First-principles data

LAK run on Na2NiO2 in I4/mmm, #139 (remark: not the ground state; doubtful: it includes the strain energy of another functional's geometry) finished: formation energy from the elements = -1.5 eV per atom
rVV10 run on SnCdSeTe in R3m, #160 finished: wavenumber of the lowest-lying optical phonon at the Brillouin zone centre (negative if imaginary) = 46.16 cm^-1